Computed values

crystal, symmetry, case, observed, theory, remark, result
MoIr, P-6m2, -, "MoIr (Pmma): band gap = 0 eV (a metal, no gap)", PBEsol+DMFT, -, calculated E_gap 0.00 eV
Nb3Zn2, I4/mmm, -, -, PBEsol, -, single-crystal elastic constant C33 201.2 GPa; single-crystal elastic constant C44 7.58 GPa; ħω_p (directional average) 4.599 eV; Drude plasma frequency for light polarized in the basal plane 4.546 eV; unscreened plasma frequency along c 4.705 eV; ρ0λ averaged over transport directions 10.10 10⁻¹⁶ Ω m²
Hf3TaSe6Te2, P2/m, -, -, mBEEF, -, average DOS within approximately ±0.4 eV of the Fermi level 0.288 states/eV per atom
KCdF2Br, P4/mmm, -, -, vdW-DF-cx, -, enthalpy of formation -2.05 eV atom⁻¹
zinc-blende CdTe, F-43m, +2% biaxial strain in the (110) plane, -, PBEsol, -, strain energy per atom 5.618 meV per atom; average of the two in-plane principal stresses (tension taken as positive) 1.312 GPa
Cd2SeTe, I-42d, -, -, PBEsol, without LO-TO splitting, maximum zone-center phonon frequency (no LO-TO splitting) 183 cm-1
RhCu2Al2, Cm, on the lattice of AgCu2Al2, -, HSE06, -, calculated E_gap 0.00 eV
K2ZnSnTe4, I-42m, -, -, PBEsol, -, single-crystal elastic constant C33 51.99 GPa; single-crystal elastic constant C44 9.13 GPa; highest Γ-point phonon frequency of the simulation cell 196.5 cm-1; ν_VRH 0.260; polycrystalline longitudinal elastic wave velocity vl 2.647 km s⁻¹; polycrystalline transverse sound velocity 1.508 km s⁻¹